First-principles data

Compound; Case; Theory; Remark; Result
low-density amorphous structure of InGaZnO4 at 5.24 grams per cubic centimetre; O atom (neighbours Zn at 1.92 Å (which has 4 O), Zn at 2.01 Å (3 O), In at 2.07 Å (5 O), In at 2.42 Å (5 O)), defect-free, melt-quenched sample 1, broadened by 1 eV, energy scale aligned to the experimental peak of ZnO; r²SCAN with half a core hole; "such values missed their lab check; a learned potential made the glass"; "O K-edge absorption threshold (taken at a cross-section of 0.25 Mb) 531.57 eV; O K-edge XAS centroid (528–548 eV) 538.79 eV; energy of the 1st of 3 peaks in the oxygen K-edge X-ray absorption spectrum 533.5 eV; photon energy of O K-edge absorption peak 2 of 3 536.7 eV; O K-edge XANES peak position (peak 3 of 3) 539.7 eV"
amorphous Ga2O3; "O atom (of a hydroxyl; neighbours Ga at 1.96 Å (which has 4 O), Ga at 2.15 Å (6 O), Ga at 2.25 Å (5 O); H at 0.979 Å; 0.98 Å from the defect) at interstitial H (charge +1; as a hydroxyl; nearest metals Ga at 2.5 Å, Ga at 2.7 Å, Ga at 2.8 Å, Ga at 2.8 Å and Ga at 2.8 Å), 1 eV line broadening, absolute energy scale set by the measured peak of ZnO"; r²SCAN with a full core hole; "such values missed their lab check; a learned potential made the glass"; "O K-edge absorption threshold (taken at a cross-section of 0.25 Mb) 534.59 eV; O K-edge XAS centroid (528–548 eV) 539.53 eV; energy of the 1st of 3 peaks in the oxygen K-edge X-ray absorption spectrum 536.4 eV; photon energy of O K-edge absorption peak 2 of 3 539.7 eV; O K-edge XANES peak position (peak 3 of 3) 545.7 eV"
amorphous 2:1:1 indium-gallium-zinc oxide; O atom (neighbours In at 2.08 Å (which has 6 O), In at 2.16 Å (5 O), In at 2.26 Å (5 O), In at 2.26 Å (6 O)), defect-free, melt-quenched sample 3, broadened by 1 eV, energy scale aligned to the experimental peak of ZnO; r²SCAN with a full core hole; "such values missed their lab check; a learned potential made the glass"; "O K-edge absorption threshold (taken at a cross-section of 0.25 Mb) 531.42 eV; O K-edge XAS centroid (528–548 eV) 538.21 eV; energy of the 1st of 3 peaks in the oxygen K-edge X-ray absorption spectrum 532.9 eV; photon energy of O K-edge absorption peak 2 of 3 536.2 eV; O K-edge XANES peak position (peak 3 of 3) 538.4 eV"
a-In-Zn-O (cation ratio In:Zn = 1:1); "O atom (neighbours Zn at 2.06 Å (which has 4 O), Zn at 2.07 Å (5 O), In at 2.07 Å (5 O), In at 2.19 Å (5 O); 2.52 Å from the defect) at an O vacancy (charge +2; the missing O was bonded to 3 In and 1 Zn; nearest metals Zn at 2.1 Å, In at 2.4 Å, In at 2.6 Å, In at 2.7 Å and Zn at 2.8 Å), 1 eV line broadening, absolute energy scale set by the measured peak of ZnO"; LAK with a full core hole on r²SCAN geometries; "such values missed their lab check; a learned potential made the glass"; "O K-edge absorption threshold (taken at a cross-section of 0.25 Mb) 531.56 eV; O K-edge XAS centroid (528–548 eV) 538.45 eV; energy of the 1st of 4 peaks in the oxygen K-edge X-ray absorption spectrum 534.6 eV; photon energy of O K-edge absorption peak 2 of 4 538.5 eV; O K-edge XANES peak position (peak 3 of 4) 542.6 eV; 4th peak energy in O K-XANES (of 4 peaks) 546.3 eV"
amorphous 1:1:2 indium-gallium-zinc oxide; O atom (neighbours Ga at 1.89 Å (which has 4 O), Zn at 1.99 Å (4 O), In at 2.07 Å (5 O), Zn at 2.29 Å (5 O)), defect-free, melt-quenched sample 1, broadened by 1 eV, energy scale aligned to the experimental peak of ZnO; LAK with a full core hole on r²SCAN geometries; "such values missed their lab check; a learned potential made the glass"; "O K-edge absorption threshold (taken at a cross-section of 0.25 Mb) 531.86 eV; O K-edge XAS centroid (528–548 eV) 538.53 eV; energy of the 1st of 4 peaks in the oxygen K-edge X-ray absorption spectrum 533.5 eV; photon energy of O K-edge absorption peak 2 of 4 535.4 eV; O K-edge XANES peak position (peak 3 of 4) 537.1 eV; 4th peak energy in O K-XANES (of 4 peaks) 544.7 eV"
amorphous In2O3; O atom (neighbours In at 2.12 Å (which has 5 O), In at 2.13 Å (5 O), In at 2.19 Å (6 O), In at 2.26 Å (6 O)), defect-free, melt-quenched sample 4, broadened by 1 eV, energy scale aligned to the experimental peak of ZnO; r²SCAN with a full core hole; "such values missed their lab check; a learned potential made the glass"; "O K-edge absorption threshold (taken at a cross-section of 0.25 Mb) 531.82 eV; O K-edge XAS centroid (528–548 eV) 538.14 eV; energy of the 1st of 3 peaks in the oxygen K-edge X-ray absorption spectrum 533.5 eV; photon energy of O K-edge absorption peak 2 of 3 538.2 eV; O K-edge XANES peak position (peak 3 of 3) 546.0 eV"
amorphous 3:1:2 indium-gallium-zinc oxide; mean spectrum of 8 random O atoms, defect-free, melt-quenched sample 1, broadened by 1 eV, energy scale aligned to the experimental peak of ZnO; r²SCAN with half a core hole; "such values missed their lab check; a learned potential made the glass"; "O K-edge absorption threshold (taken at a cross-section of 0.25 Mb) 531.44 eV; O K-edge XAS centroid (528–548 eV) 538.59 eV; energy of the 1st of 2 peaks in the oxygen K-edge X-ray absorption spectrum 533.5 eV; photon energy of O K-edge absorption peak 2 of 2 539.0 eV"
amorphous In-Zn oxide (In:Zn = 1:3); O atom (neighbours Zn at 1.97 Å (which has 4 O), Zn at 1.99 Å (4 O), Zn at 1.99 Å (4 O), In at 2.16 Å (5 O)), defect-free, quenched sample 1, 1 eV broadening, energy scale calibrated to ZnO's measured peak; r²SCAN with half a core hole; "such values missed their lab check; a learned potential made the glass"; "O K-edge absorption threshold (taken at a cross-section of 0.25 Mb) 531.88 eV; O K-edge XAS centroid (528–548 eV) 538.73 eV; energy of the 1st of 5 peaks in the oxygen K-edge X-ray absorption spectrum 533.2 eV; photon energy of O K-edge absorption peak 2 of 5 535.5 eV; O K-edge XANES peak position (peak 3 of 5) 537.8 eV; 4th peak energy in O K-XANES (of 5 peaks) 542.8 eV"
amorphous 4:1:1 indium-gallium-zinc oxide; "O atom (neighbours Ga at 1.94 Å (which has 5 O), Zn at 2.05 Å (4 O), In at 2.21 Å (5 O), In at 2.23 Å (6 O); 2.57 Å from the defect) at an O vacancy (charge +2; the missing O was bonded to 3 In and 1 Zn; nearest metals Zn at 2.1 Å, In at 2.4 Å, In at 2.7 Å, In at 2.8 Å and Ga at 3.2 Å), 1 eV line broadening, absolute energy scale set by the measured peak of ZnO"; r²SCAN with a full core hole; "such values missed their lab check; a learned potential made the glass; includes a lasting rearrangement of the glass"; "O K-edge absorption threshold (taken at a cross-section of 0.25 Mb) 531.85 eV; O K-edge XAS centroid (528–548 eV) 538.25 eV; energy of the 1st of 2 peaks in the oxygen K-edge X-ray absorption spectrum 534.4 eV; photon energy of O K-edge absorption peak 2 of 2 539.3 eV"
a-In-Ga-O (cation ratio In:Ga = 3:1); "O atom (neighbours Ga at 1.90 Å (which has 3 O), Ga at 2.14 Å (4 O), In at 2.19 Å (6 O), In at 2.37 Å (6 O); 2.61 Å from the defect) at an O vacancy (charge 0; the missing O was bonded to 1 In and 2 Ga; nearest metals Ga at 1.6 Å, Ga at 1.9 Å, In at 2.0 Å, Ga at 3.2 Å and In at 3.2 Å), 1 eV line broadening, absolute energy scale set by the measured peak of ZnO"; LAK with a full core hole on r²SCAN geometries; "such values missed their lab check; a learned potential made the glass"; "O K-edge absorption threshold (taken at a cross-section of 0.25 Mb) 531.26 eV; O K-edge XAS centroid (528–548 eV) 538.42 eV; energy of the 1st of 2 peaks in the oxygen K-edge X-ray absorption spectrum 533.5 eV; photon energy of O K-edge absorption peak 2 of 2 538.4 eV"
amorphous 5:1:6 indium-gallium-zinc oxide; O atom (neighbours Zn at 1.93 Å (which has 5 O), In at 2.16 Å (6 O), In at 2.22 Å (6 O), In at 2.41 Å (6 O)), defect-free, melt-quenched sample 4, broadened by 1 eV, energy scale aligned to the experimental peak of ZnO; r²SCAN with half a core hole; "such values missed their lab check; a learned potential made the glass"; "O K-edge absorption threshold (taken at a cross-section of 0.25 Mb) 531.44 eV; O K-edge XAS centroid (528–548 eV) 538.44 eV; energy of the 1st of 3 peaks in the oxygen K-edge X-ray absorption spectrum 533.6 eV; photon energy of O K-edge absorption peak 2 of 3 538.6 eV; O K-edge XANES peak position (peak 3 of 3) 545.5 eV"
a-In-Ga-O (cation ratio In:Ga = 1:1); O atom (neighbours Ga at 1.81 Å (which has 4 O), In at 2.12 Å (5 O), In at 2.12 Å (6 O)), quench 2, defect-free, rearranged to lower energy, 1 eV broadening, energies calibrated to expt. ZnO peak; LAK with a full core hole on r²SCAN geometries; "such values missed their lab check; a learned potential made the glass"; "O K-edge absorption threshold (taken at a cross-section of 0.25 Mb) 531.97 eV; O K-edge XAS centroid (528–548 eV) 538.72 eV; energy of the 1st of 4 peaks in the oxygen K-edge X-ray absorption spectrum 533.8 eV; photon energy of O K-edge absorption peak 2 of 4 537.1 eV; O K-edge XANES peak position (peak 3 of 4) 543.3 eV; 4th peak energy in O K-XANES (of 4 peaks) 547.3 eV"